Computed values

At the DFT (r2SCAN) level, Ru4GeSi3 (R3) (+0.75% uniaxial strain along [0001]) shows a volume of 13.5 Å³ per atom.
At the PET-OMAD-S+D3(BJ) (machine-learned potential) level, Sn3TiS2Se6 (P-3m1) shows a volume of 22.0 Å³ per atom.
According to SevenNet-0 (machine-learned potential), Nb₆Zn₇ (R3̄m) ((0001) in-plane biaxial strain of -4.5%) has a volume of 15.3 Å³ per atom.
According to DFT-LDA, ordered SnS₀.₂Se₀.₈ (R3̄m) ((0001) in-plane biaxial strain of +1%) has a volume of 25.4 Å³ per atom.